Within r2SCAN+rVV10, the etch step (*NH)2(*O)SiF + HF(g) + H2O(g) → (*NH)2SiF2 + *OH + H2O(g) (HF breaking the Si-O back bond, with H2O as the proton's relay; NH in place of two of the site's O neighbours) on α-cristobalite SiO2(101) with 4.9 single silanols per nm² (1.63 nm² cell) is found to have a change in outward dipole moment per cell after the reaction step and removal of any gaseous product, relative to the surface before the step of 0.00 e Å.